NiAl in Pm-3m, free-standing 3.06 nm thick (111) film, 37 atomic layers, both faces Al-terminated by r2SCAN → DOS at EF 0.467 states/(eV atom)